When Sr₂CdI₆ (space group #162) is calculated with LDA, the elastic stiffness coefficient c33 is 18.84 GPa, the elastic stiffness coefficient c44 is 4.06 GPa, the highest Γ-point phonon frequency of the simulation cell is 144.7 cm^-1 and the Poisson's ratio ν_H in the Hill approximation is 0.309.

When Ca₃Si₅ (space group #189) is calculated with PBEsol, the elastic stiffness coefficient c33 is 101.1 GPa, the elastic stiffness coefficient c44 is 43.25 GPa, the Poisson's ratio ν_H in the Hill approximation is 0.179, the longitudinal sound velocity v_l (polycrystalline) is 6.434 km s⁻¹, the transverse elastic wave velocity in the polycrystal is 4.021 km s⁻¹ and the Debye temperature from elastic wave velocities is 474.9 K.